Simulation summary

DFT-r2SCAN predicts that rhombohedral Y₂ScFe₆Os₃B₆ in R-3m, rhombohedral has a rigidity modulus of 109 GPa and an E-modulus of 267 GPa.

DFT-r2SCAN predicts that the (151) surface of Mn2IrPd2 in Cmmm has an electron work function of 4.76 eV.

r2SCAN+U+rVV10 predicts that orthorhombic Ti₂SnO₄ in Cmmm, orthorhombic (remark: the magnetic order is undecided) has a net magnetization of 0.01 μB/atom.

r2SCAN+rVV10 predicts that monoclinic HgNiSe₂ in C2/m, monoclinic has a density of 8.04 g/cm3, a ΔE vs. competing phases of 76 meV per atom and an E_coh per atom of 3.02 eV/atom.